Calculated properties

I4/mmm In(101) on R-3m CuAlO2(01-12)
functional: r²SCAN+rVV10 with HSE06 band edges
remark: this method failed a lab check: a barrier's change between two metals on one substrate
electron barrier: 1.21 eV
hole barrier: 2.29 eV